| formula | symmetry | system | theory | remark | result | expt. |
|---|---|---|---|---|---|---|
| KO4TaTl2 | Cm | - | r2SCAN meta-GGA | - | lowest optical phonon at the zone centre (negative if imaginary) 25.33 cm⁻¹; mean electronic relative permittivity 3.867; long-wavelength refractive index (mean over directions) 1.966 | - |
| Br6GeTlY | P312 | - | SevenNet-l3i5 (machine-learned potential) | - | shear modulus (Hill average) 4.58 GPa; Young's modulus (Hill average) 12.21 GPa; elastic constant C11 26.72 GPa; elastic constant C12 15.72 GPa; elastic constant C13 8.95 GPa; elastic constant C33 9.83 GPa | - |
| HgO6RuSr2 | C2/m | - | WC | - | density of states within about 0.2 eV of the Fermi level 0.477 states/eV per atom; spin polarisation near the Fermi level 94.72 %; largest spin moment on one atom 1.202 μB | - |
| RhSnSr | P4/nmm | +2% [110] uniaxial strain | HSE06 hybrid DFT | - | density of states within about 0.2 eV of the Fermi level 0.594 states/eV per atom; energy relative to the unstrained cell 4.004 meV/atom; uniaxial stress, positive in tension 2.077 GPa | - |
| In2S5Sn | P1 | using the In2SnSe5 cell parameters | PET-MAD-S 1.6 (machine-learned potential) | without LO-TO splitting | top optical phonon 364 cm⁻¹ | - |
| AlAs4In4P | R3m | -2% [11-20] uniaxial strain | DFT (PBEsol) | doubtful: the gap is so narrow that the bands may be crossed or inverted | calculated band gap 0.02 eV | - |
| BeSeTe4Zn4 | Imm2 | - | vdW-DF3-opt2 | - | hole mass (harmonic mean over directions) 0.378 m_e | - |
| anatase-type O2Zr | I41/amd | - | r2SCAN meta-GGA | - | density 4.750 g/cm³; mean distance to the nearest neighbour 2.073 Å; lattice constant a 4.014 Å; lattice constant c 10.70 Å; shortest distance from Zr to another atom 2.073 Å | O2Zr (phase not stated): density 5.82 g/cm³ (300 K) |